DFT results

cubic perovskite AgMgF3 in Pm-3m was studied in r2SCAN+rVV10, where its net magnetic moment equals 0.0 μB/atom.

V3W2O12 in No. 60 was studied in r2SCAN+U, where its density equals 4.36 g/cm³, its energy above competing phases equals 85 meV/atom and its states at Fermi level equals 0.15 per eV per atom.

alpha-MnMoO4-type chromium orthovanadate was studied in Meep, on r2SCAN with the gap of HSE06, where its wire grid's extinction ratio at 365 nm equals 0.5 dB and its wire grid's transmittance at 365 nm equals 96 %.

Within r2SCANh, CaBiTaO5 in P21/c (remark: without LO-TO splitting) is found to have a highest zone-center phonon frequency of 865 cm-1.

Within r²SCAN, Ba2Ga3Sn in No. 25 is found to have a computed band gap of 0.0 eV.

Within r²SCAN, Nd3PS2 in No. 71 is found to have a density of 5.96 g/cm³, an energy above competing phases of -4 meV/atom and a states at Fermi level of 0.36 per eV per atom.

Gd4Te7 in No. 115 was studied in r²SCAN (remark: without scattering by electrons or spins; metallic, and in good metals electrons carry most of the heat; the lattice part leaves out scattering by electrons, so may be too high), where its lattice thermal conductivity along a at 300 K by the Boltzmann equation in r2SCAN equals 2.79 W/(m K), its lattice thermal conductivity along b at 300 K by the Boltzmann equation in r2SCAN equals 2.79 W/(m K), its lattice thermal conductivity along c at 300 K by the Boltzmann equation in r2SCAN equals 1.56 W/(m K), its mean lattice thermal conductivity with one isotope of each element at 300 K by the Boltzmann equation in r2SCAN equals 2.42 W/(m K) and its lattice thermal conductivity in its best direction at 300 K by the Boltzmann equation in r2SCAN equals 2.79 W/(m K).

Within r²SCAN, Rb2HfO3(311) surface in No. 63 (remark: perhaps lowered by a distortion) is found to have a surface energy of 0.5 J/m2.

RbMn2Se4 in No. 10 was studied in r²SCAN, where its formation energy equals -0.9 eV/atom.

TaSb3O7 in P1 was studied in r2SCAN+rVV10, where its density equals 6.78 g/cm³, its energy above competing phases equals 103 meV/atom and its cohesive energy equals 5.24 eV/atom.

Within r2SCAN+U, LaMoO3 in No. 62 (temperature: 300) is found to have a share of the heat-carrying phonons' scattering that is by four-phonon collisions at 300 K by the Boltzmann equation in r2SCAN+U of 7.9 % and a free path beyond which half of the heat is carried at 300 K by the Boltzmann equation in r2SCAN+U of 40.0 nm.

LiCo(PO4)(OH) in No. 2 was studied in r2SCAN+U, where its computed band gap equals 2.6 eV.

Mg2Ge3O8 in No. 212 was studied in HSE, where its computed least direct gap equals 5.40 eV and its computed band gap with spin-orbit coupling equals 5.36 eV.

Within r2SCAN+rVV10, rock-salt BaS in Fm-3m is found to have a computed band gap of 2.5 eV. Experiment gives it a band gap of 3.81 eV (NaCl structure, 2 K, indirect, X-Gamma).

Th3Ge2 in No. 127 was studied in r2SCAN+rVV10, where its net magnetic moment equals 0.0 μB/atom.

Within r2SCAN+U, MgCoTi(AsO4)3 in No. 161 is found to have a shear modulus of 48 GPa and a Young's modulus of 127 GPa.